DFT results

## reduced-density amorphous InGaZnO<sub>4</sub> (ρ = 5.53 g cm⁻³), O atom (neighbours Ga at 1.90 Å (which has 4 O), Ga at 1.95 Å (4 O), Ga at 1.98 Å (4 O); 2.73 Å from the defect) at an O vacancy holding one H (charge -1; as H on metal; the missing O was bonded to 1 Ga and 3 Zn; nearest metals Zn at 2.0 Å, Ga at 2.2 Å, Zn at 2.5 Å, Zn at 2.5 Å and Zn at 2.7 Å)
r2SCAN ΔSCF results
remark: not checked against measurements; a learned potential made the glass; it may ionize in a larger cell; metals trap two of the electrons, and in HSE06 such forms are almost never as stable as charge +1; without the cell's charged background, about 0.2 eV higher per unit of positive charge
O 1s binding energy relative to the average for oxygen in the defect-free film: 0.61 eV